Computed values

MnGa2O4 (Imma, #74) / DFT-r2SCAN / largest atomic magnetic moment: 4.11 Bohr magnetons / saturation magnetisation μ_0M_s: 0.00 T / magnetic energy difference ΔE = E_other − EFM (lowest-energy other order): -58 meV per magnetic atom [lab value: MnGa2O4 (spinel, Fd-3m): ordered moment 3.6 μB (for Mn, Mn2+ on tetrahedral A sites, neutron diffraction)]
Er5Ir2O12 (C2/m, #12) / DFT-r2SCAN (remark: 4f moments left out; the magnetic order is undecided) / largest atomic magnetic moment: 0.65 Bohr magnetons / saturation magnetisation μ_0M_s: 0.14 T / absolute DOS spin polarization at EF: 100 % / magnetic energy difference ΔE = E_other − EFM (lowest-energy other order): 1 meV per magnetic atom
MnCr2O8 (P-1, #2) / r²SCAN+U / largest atomic magnetic moment: 2.52 Bohr magnetons / saturation magnetisation μ_0M_s: 0.00 T / magnetic energy difference ΔE = E_other − EFM (lowest-energy other order): -7 meV per magnetic atom
Sr5Bi3O (I4/mcm, #140) / DFT-r2SCAN / largest atomic magnetic moment: 0.21 Bohr magnetons / saturation magnetisation μ_0M_s: 0.00 T / magnetic energy difference ΔE = E_other − EFM (lowest-energy other order): -7 meV per magnetic atom
CaCe2ThN4 (Cmmm, #65) / DFT-r2SCAN (remark: the magnetic order is undecided) / largest atomic magnetic moment: 0.71 Bohr magnetons / saturation magnetisation μ_0M_s: 0.15 T / absolute DOS spin polarization at EF: 77 % / magnetic energy difference ΔE = E_other − EFM (lowest-energy other order): 0.0 meV per magnetic atom
TbFeGe (P4/nmm, #129) / DFT-r2SCAN (remark: 4f moments left out) / largest atomic magnetic moment: 3.03 Bohr magnetons / saturation magnetisation μ_0M_s: 0.56 T / absolute DOS spin polarization at EF: 72 % / magnetic energy difference ΔE = E_other − EFM (lowest-energy other order): 7 meV per magnetic atom
NdScGe (I4/mmm, #139) / r²SCAN+rVV10 (remark: 4f moments left out) / largest atomic magnetic moment: 0.25 Bohr magnetons / saturation magnetisation μ_0M_s: 0.16 T / absolute DOS spin polarization at EF: 47 % / magnetic energy difference ΔE = E_other − EFM (lowest-energy other order): 15 meV per magnetic atom
FeCo3Ge (Cmcm, #63) / DFT-r2SCAN / largest atomic magnetic moment: 3.02 Bohr magnetons / saturation magnetisation μ_0M_s: 1.54 T / absolute DOS spin polarization at EF: 37 % / magnetic energy difference ΔE = E_other − EFM (lowest-energy other order): 111 meV per magnetic atom
MnFeAs (P-62m, #189) / DFT-r2SCAN / largest atomic magnetic moment: 3.74 Bohr magnetons / saturation magnetisation μ_0M_s: 0.00 T / absolute DOS spin polarization at EF: 0.00 % / magnetic energy difference ΔE = E_other − EFM (lowest-energy other order): -5 meV per magnetic atom [lab value: MnFeAs (tetragonal, P4/nmm): ordered moment 3.6 μB (for Mn, 290 K)]
ZrNi4As2 (P42/mnm, #136) / DFT-r2SCAN (remark: the magnetic order is undecided) / largest atomic magnetic moment: 0.13 Bohr magnetons / saturation magnetisation μ_0M_s: 0.07 T / absolute DOS spin polarization at EF: 9 % / magnetic energy difference ΔE = E_other − EFM (lowest-energy other order): 1 meV per magnetic atom
Mg2CoGa3 (Cmcm, #63) / DFT-r2SCAN (remark: the magnetic order is undecided) / largest atomic magnetic moment: 0.77 Bohr magnetons / saturation magnetisation μ_0M_s: 0.00 T / absolute DOS spin polarization at EF: 0.00 % / magnetic energy difference ΔE = E_other − EFM (lowest-energy other order): -3 meV per magnetic atom
V3Si2O8 (Cmce, #64) / r²SCAN+U+rVV10 / largest atomic magnetic moment: 1.93 Bohr magnetons / saturation magnetisation μ_0M_s: 0.00 T / magnetic energy difference ΔE = E_other − EFM (lowest-energy other order): -97 meV per magnetic atom